First-principles data

r2SCAN+rVV10 gives HfCl4/α-Al2O3(0001), hydroxylated (terminal OH: 5.1 nm⁻², bridging OH: 5.1 nm⁻²) (coverage 0.73 × 10¹⁴ cm⁻², molecular state) (remark: not checked against measurements; a bond of the surface opens) an electronic adsorption energy ΔE_ads, exothermic negative of -2.07 eV.
PBE0-D3(BJ) predicts that the gas-phase reaction Nb((CH3)3CN)(N(CH3)2)3 → Nb((CH3)3CN)(CH3NCH2)(N(CH3)2) + HN(CH3)2 has an imaginary frequency of the transition state (magnitude) of 1473 1/cm, a C-H bond length in the transition state (breaking bond) of 1.481 Å, a Nb-N bond length in the transition state (breaking bond) of 2.175 Å and a nitrogen-hydrogen distance in the activated complex (bond being formed) of 1.321 Å.
r2SCAN gives Cl on Ge's site in diamond-cubic Ge in Fd-3m a Bader charge of the Cl atom in charge state +1 of -0.58 e, a Bader charge of the Cl atom in charge state 0 of -0.59 e and a Bader charge of the Cl atom in charge state -1 of -0.66 e.
r2SCAN+rVV10 predicts that the reaction PH3(g) → PH2* + H* (dissociative adsorption) at the two atoms of one dimer (bare Ge and bare Ge) on clean Si0.5Ge0.5(001)-2×1, strained to the lattice of Si (−2.0%) (2.36 nm² cell) (remark: this method missed its lab check on barriers; one random arrangement of the alloy; the adsorbed state is at another site) has an activation energy from the adsorbed state of 1.21 eV.
PBEsol gives the bcc Mo Σ13 (431)[-111] symmetric tilt grain boundary containing H (one segregated atom for every 1.01 nm² of boundary) (remark: the same calculation in r2SCAN missed its lab check) a segregation energy at the most stable site, relative to an interstitial site in bulk Mo (negative = favorable segregation) of -0.82 eV.
transition-state theory on r2SCAN+rVV10 predicts that the reaction Mo(C6H6)2 → C12H11Mo* + H* (by C-H scission) at a full inhibitor layer of bis(dimethylamino)dimethylsilane (bound by SiMe2(NMe2)2 → SiC4H12N* + C2H6N*; 1.3 per nm²) on bare (110) face of tungsten (1.48 nm² periodic slab, gas held at 10 Pa) (remark: not checked against measurements; a structure isn't fully relaxed; assumes that the H is carried off; the inhibitors move aside, over an unknown barrier; with estimated vibrations) has a log10 of the site-normalised net rate (s⁻¹) at 150 °C, parallel reactions not considered of -3.1, a log10 of the site-normalised net rate (s⁻¹) at 250 °C, parallel reactions not considered of -2.7 and a log10 of the site-normalised net rate (s⁻¹) at 350 °C, parallel reactions not considered of -2.3.
DD-PBE0 on r2SCAN+rVV10 geometries gives the perovskite modification of LaAlO3 (epitaxial (001) film, -3% in-plane biaxial strain, I4/mcm symmetry) (remark: not checked against measurements) a calculated bandgap of 4.8 eV.
r2SCAN + transition-state theory with r2SCAN vibrations predicts that aluminum-on-niobium-site plus niobium monovacancy pair in NbAl3 in I4/mmm (tetragonal D0_22-ordered, space group I4/mmm (No. 139)) (remark: this method missed its lab check on diffusion in compounds) has a log10 of the defect diffusion coefficient along the c axis in cm²/s at 300 °C of -50.8.
RPBE//rev-vdW-DF2 predicts that *CH3CH2C(O)CHCHC → *CH3CHC(O)CHCHC + *H over Rh(211) has an activation barrier relative to the adsorbed reactant of 0.53 eV.
HSE06 ΔSCF on r2SCAN geometries predicts that an O atom (of a hydroxyl; neighbours Zn at 1.97 Å (which has 4 O), Zn at 2.15 Å (5 O), Ga at 2.18 Å (6 O); H at 0.983 Å; 0.98 Å from the defect) at interstitial H (charge -1; as a hydroxyl; nearest metals Zn at 2.5 Å, Ga at 2.6 Å, Ga at 2.6 Å, Zn at 2.7 Å and In at 3.0 Å) in amorphous InGaZnO4 (remark: a learned potential made the glass; it may ionize in a larger cell; metals trap two of the electrons, and in HSE06 such forms are almost never as stable as charge +1; includes a lasting rearrangement of the glass; without the cell's charged background, about 0.2 eV higher per unit of positive charge) has an O 1s core-level binding energy shift relative to the O average in the defect-free film of 0.86 eV.
CCSD(T)//ωB97X-D3(BJ) predicts that gaseous AuI2 (name: gold diiodide) (remark: not checked against measurements; includes a large, rough spin-orbit shift; probably a little low, as the bonds to iodine come out too short) has a vertical electron affinity of 4.06 eV and a vertical detachment energy of the anion of 4.19 eV.
r2SCAN+rVV10 predicts that InMe3 adsorbed on fluorinated bixbyite In2O3(111), with 10.1 F per nm² (coverage 0.56 × 10¹⁴ cm⁻², molecular state) (remark: partly dissociated, with a bond stretched by over 18%; the gap nearly closes, so it's sensitive to the cell and method; one of several forms of this termination; at best metastable, as a reacted form is lower in r2SCAN+rVV10) has a closest bonding distance of adsorbate In to surface F of 2.15 Å, a largest adsorption-induced change in In-C bond length of 0.568 Å and a largest adsorption-induced change in C-H bond length of -0.012 Å.
transition-state theory on HSE06-D3(BJ)//r2SCAN+rVV10 predicts that the reaction O-H* + O-HfCl3* → (O)2HfCl2* + HCl (later ligand exchange; following O-H* + HfCl4 → O-HfCl3* + HCl; the grafted Hf is bonded to two O and one OH of the surface; one surface proton has also moved) on hydroxylated m-HfO2(001), OH_br density = 7.6 nm⁻² (br = bridging) (periodic surface cell, 1.06 nm²) (remark: r2SCAN+rVV10 missed its lab check on barriers; may be largely strain; the products lie above the transition state; the saddle may be that of another motion) has a decadic logarithm of the kinetic constant for passing over the barrier, k in s⁻¹, at 100 °C of -5.7, a decadic logarithm of the kinetic constant for passing over the barrier, k in s⁻¹, at 200 °C of -1.6, a decadic logarithm of the kinetic constant for passing over the barrier, k in s⁻¹, at 300 °C of 1.1 and a decadic logarithm of the kinetic constant for passing over the barrier, k in s⁻¹, at 400 °C of 3.0.
r2SCAN+rVV10 predicts that the ligand transfer O* + NbF5 → O-NbF4* + F*, which hands F to a top Si atom (originally bonded to 4 O) on a-SiO2 with 1.4 free OH/nm² (1.45 nm^2 surface supercell) (remark: one patch of a glass that a learned potential made; the site is in a strained three-membered ring; the surface is metastable, as it has a lower form) has a new F–Si bond length in the product of 1.56 Å and a new Nb–O bond length in the product of 1.92 Å.
DD-PBE0 predicts that an interstitial O2 molecule in amorphous In-Ga-Zn oxide (In:Ga:Zn = 3:2:1) (at a site beside a void where it rests at charge 0 as a triplet O2 molecule, with O bonded to no metal, and O bonded to no metal) (remark: a learned potential made the glass; not checked against measurements, and a related check on crystals missed; one site in one model) has an effective correlation energy U_eff of 0.17 eV.
rev-vdW-DF2//r2SCAN+rVV10 gives the reaction SiH4(g) → SiH3* + H* (dissociative adsorption) at the two atoms of one dimer (bare As and bare As) on clean GaAs(001) with the c(4×4)β reconstruction (central dimer of the block, 1.28 nm² surface cell) (remark: not checked against measurements) an adsorption energy prior to reaction, negative for binding of -0.22 eV.
r2SCAN + Boltzmann transport with a constant relaxation time gives Sn5La2 in Cmmm (r2SCAN-optimized geometry with lattice parameters a < c < b) (remark: this method missed its lab check on Hall coefficients for a constant mean free path; a component's sign depends on the scattering that is assumed; so anisotropic that a polycrystal's value can lie far from the mean) an ordinary RH at 295 K (H ∥ a, low-field limit, negative if electron-like) of -0.118 ×10⁻¹⁰ m³/C, a low-field Hall coefficient R0 for H ∥ b at T = 295 K of -1.58 ×10⁻¹⁰ m³/C, a low-field ordinary Hall coefficient RH at 295 K for B ∥ c of 6.87 ×10⁻¹⁰ m³/C and an orientationally averaged weak-field ordinary Hall coefficient at 295 K of 1.72 ×10⁻¹⁰ m³/C.
PBE0-D3(BJ)/SMD//B3LYP-D4 predicts that the oxidation of the Si–Ge bond in the SiGe cluster model Si(OH)3-GeH3 by H2O2 in aqueous solution (stepwise oxidation mechanism, 3 additional explicit waters, etchant concentration 1 mol/L) (remark: this method missed its lab check; ωB97M-V's barriers for Ge and SiGe are far above those from measured etch rates) has a Gibbs free energy barrier at 25 °C (largest rise from the reactants or any preceding minimum) of 78.5 kJ mol⁻¹ and a log10 of the per-bond transition state theory rate in s⁻¹ at 25 °C in 1 M etchant of -1.0.
PBE0-D3(BJ)/SMD//B3LYP-D4 with 12 explicit outer waters gives the aqueous half-reaction [V(OH)(H2O)5]²⁺ + e⁻ ⇌ [V(OH)(H2O)5]⁺ (remark: the method's mean absolute error on like measurements is 0.19 V) a standard-state reduction potential referenced to SHE of -0.42 V.
one-shot HSE06 on r2SCAN+rVV10 orbitals and geometries predicts that a free-standing (010) film of 6 cation layers cut from polar orthorhombic (Pca21) ZrO2 (polar axis c, bare) (remark: not checked against measurements; the k-mesh can miss a band edge) has an average bulk-based EA of the two surfaces of 2.79 eV.
r2SCAN+rVV10 predicts that Sc/1H-MoSe2 monolayer with one upper-face Se monovacancy (one Sc atom, no substrate) (at its adsorption site for approach from above) has an electrons lost by Sc according to Bader charge analysis of 1.41 e, a Hirshfeld moment on Sc of 0.25 μB, a M_tot of 1 μB, a nearest-neighbour Sc–Mo distance of 2.72 Å and a nearest-neighbour Sc–Se distance of 2.89 Å.
DLPNO-CCSD(T)/CBS//B3LYP-D4 plus ωB97M-V/SMD solvation gives the reaction HF + SiF3(N(SiH3)2) → SiF4 + SiH3(NHSiH3) in aqueous solution (1 M undissociated species in pure water, implicit solvent only) (remark: checked against only a few measurements; the continuum hydrates HF too weakly) a free energy of reaction ΔGr (T = 25 °C) of -53.4 kJ mol⁻¹.
RPBE//rev-vdW-DF2 gives *CH2CCH → *CHCCH + *H on CoSi2(111) (Si-terminated) (remark: not checked against measurements) an energy of reaction with all species adsorbed separately of 0.41 eV.
B3LYP-D4/C-PCM predicts that the third transition state in the aqueous oxidation of the Si-Si bond of SiH2-SiH2 in the ring SiH2(SiH2)3 (a cluster model of amorphous silicon) by HO2⁻ (3 further explicit waters, etchant at 1 mol/L, multistep oxidation; at this point: Si-O forms and O-O breaks) has a Si(central)–Si(leaving) bond length of 4.338 Å, an abs(ν_imag) of 498 1/cm, a Si-O distance (forming bond) of 2.623 Å and a ∠(forming bond, bond to LG) of 32 deg.
r2SCAN+rVV10 gives a 3-atom Pd cluster on bare AlN(10-10) (lowest form found, unreacted with the surface) (remark: this method missed its lab check; this method wrongly makes the bulk metal magnetic) a ΔE per atom relative to bulk metal of 1.08 eV.
r2SCAN predicts that the asymmetric Σ3 [1-10] tilt boundary with (11-1) and (-1-15) boundary planes in RuAl with the CsCl structure has a radius of the largest interstitial hole, to the nearest nucleus of 2.06 Å.
LDA gives wurtzite AlN doped with 33.3% La on the cation sites (film orientation (0001), +1% biaxial strain, Al32La16N48 simulation cell, one quasi-random structure) (remark: not checked against measurements) a cell parameter a of 3.381 Å and a c lattice parameter of 5.301 Å.
r2SCAN+rVV10 predicts that Ir_6/ML-WS2 (ML = monolayer) (minimum-energy configuration found, non-reacted with the surface) (remark: this method missed its lab check; rests on an intact structure that is metastable against reacting with the surface) has a binding energy relative to separate adsorbed clusters of 4 and 2 atoms (positive if bound) of 4.81 eV.
PBEsol on r2SCAN geometries predicts that Se_Au at the ISF on the (111) plane in Au in Fm-3m (remark: not checked against measurements; a lower structure may be missing) has a ΔE_seg (site adjacent to the fault plane, nearest position, negative = segregation favored) of -0.092 eV.
HSE06 gives freestanding monolayer h-BN with Au substituted at the N site (remark: the conduction band edge is a weakly bound state; such values missed their lab check) an Ec − ε(2+/+) of 6.54 eV, a donor ionization energy (+/0) of 4.21 eV and an Ec − ε(0/-) of 0.46 eV.
r2SCAN gives N on O's site in amorphous Ga-Zn oxide (Ga:Zn = 2:1) (at an O site originally bonded to Ga at 1.85 Å, Ga at 1.92 Å, Zn at 2.20 Å, Zn at 2.24 Å) (remark: a learned potential made the glass; not checked against measurements, and a related check on crystals missed; the RPA puts such levels lower in energy; one site in one model; may include the glass's own relaxation) an Ec − ε(+/-) of 1.23 eV.
HSE06 (partly with r2SCAN force constants) + T-matrix and Boltzmann transport gives Al at the C position (AlC) in 4H-SiC (4H structure, h site of the C sublattice, defect charge -1, 1 × 10^20 defects per cm³, scattering by free carriers omitted, mean over directions) (remark: the same calculation in r2SCAN missed its lab check on dopants that give free carriers; the defect's scattering is probably a little low; from a small supercell, whose images affect the defect strongly) a LTC at 300 K with a 20 nm boundary MFP of 23.7 W m⁻¹ K⁻¹, a LTC at 300 K with a 100 nm boundary MFP of 49.2 W m⁻¹ K⁻¹ and a LTC at 300 K with a 1000 nm boundary MFP of 95.1 W m⁻¹ K⁻¹.